DFT results

[rev-vdW-DF2] bond scission of adsorbed CHCHO that gives C₂H₂* and O* on ruthenium (0001) (remark: this method missed its lab check): activation barrier relative to the adsorbed reactant = 0.98 eV